compound & system & theory & remark & net Bader charge of Tl [e] & total magnetization [μ_B] \\
\hline
excess Tl atom in non-crystalline Si$_3$N$_4$ & net charge +3, mean of per-cell minimum-energy sites & r2SCAN & a learned potential made the glass; charge or spin leaves the guest in some cells; the guest binds to a flaw of the glass in some cells & 1.15 & 0 \\